DFT results

Si(111), with one Cl on each top Si atom, recoil ejection of Cl from the surface, kick 25° from the outward normal at a random open azimuth to the Cl atom, which has 1 Cl-Si bond to the surface and is outermost, 1.15 nm² cell at 0 K by DFT (r2SCAN) → d(Cl–Si) for the bond to the surface before the kick 2.06 Å, net atomic charge from Bader analysis of the Cl atom about to be kicked -0.72 e